Simulation summary

RPBE//rev-vdW-DF2 run on H2(ads) → 2 H(ads) on Ru(0001) covered with 2.0 CH2CHCHCH2 nm⁻², A = 1.02 nm² finished: reverse activation barrier from the separately adsorbed products = 0.68 eV, energy of the transition state relative to the gas-phase reactant = -0.17 eV, energy of the transition state less that on the clean surface, both relative to the gas = 0.08 eV
RPBE//rev-vdW-DF2 run on H2(a) → 2 H(a) over Mo(110) predosed with Cl to 8.9 atoms/nm², A = 1.12 nm² (remark: the layer rearranges into a higher form than its reference, and a lower one may exist) finished: reverse activation barrier from the separately adsorbed products = 0.80 eV